Calculated properties

| Formula | Symmetry | Case | Theory | Ionization potential (IP) [eV] |
|---|---|---|---|---|
| K3NbO3(O2) | Pnma | (011) surface plane | r2SCAN meta-GGA | 5.17 |
| sodium indium gallium telluride Na2InGaTe4 | I-42m | (110) surface plane | r²SCAN+rVV10 | 4.17 |
| lutetium bismuth oxide Lu3Bi5O12 | I-43m | (110) surface plane | r2SCAN meta-GGA | 4.95 |
| rhodium tantalum oxide RhTaO4 | I41md | (100) surface plane | r2SCAN meta-GGA | 6.36 |
| lithium niobium oxide Li8NbO6 | P-1 | (001) surface plane | r2SCAN meta-GGA | 3.27 |
| Ba5Ru2O9I2 | P63/mmc | (0001) surface plane | r²SCAN+rVV10 | 5.41 |
| HfSi2N4 | R-3m | (0001) surface plane | r2SCAN meta-GGA | 6.49 |
| potassium cerium oxide K2CeO3 | C2/m | (10-1) surface plane | r2SCAN meta-GGA | 3.89 |